DFT results

InNi2Sr (space group R-3m) by r2SCAN -> hyperbolic spectral bandwidth Δ(ħω) 0.18 eV, mean imaginary part of the interband dielectric function from 800 to 2500 nm 12
Sr2Ca3Pd2 (space group C2/m) by r2SCAN -> hyperbolic spectral bandwidth Δ(ħω) 0.00 eV, mean imaginary part of the interband dielectric function from 800 to 2500 nm 36
Mg3Pt2Au (space group P4/mmm) by r2SCAN -> hyperbolic spectral bandwidth Δ(ħω) 0.00 eV, mean imaginary part of the interband dielectric function from 800 to 2500 nm 42
Ga3La2Rh4Sn (space group P-4m2) by r2SCAN -> hyperbolic spectral bandwidth Δ(ħω) 0.00 eV, mean imaginary part of the interband dielectric function from 800 to 2500 nm 41
La3Cu8Ga3 (space group C2/m) by r2SCAN -> hyperbolic spectral bandwidth Δ(ħω) 0.00 eV, mean imaginary part of the interband dielectric function from 800 to 2500 nm 47
Ca2Ni3Zn (space group P6_3/mmc) by r2SCAN -> hyperbolic spectral bandwidth Δ(ħω) 0.00 eV, mean imaginary part of the interband dielectric function from 800 to 2500 nm 43
Ni4SiSm (space group Cmmm) by r2SCAN -> hyperbolic spectral bandwidth Δ(ħω) 0.00 eV, mean imaginary part of the interband dielectric function from 800 to 2500 nm 49
MoTa3Ti (space group Cm) by r2SCAN -> hyperbolic spectral bandwidth Δ(ħω) 0.00 eV, mean imaginary part of the interband dielectric function from 800 to 2500 nm 55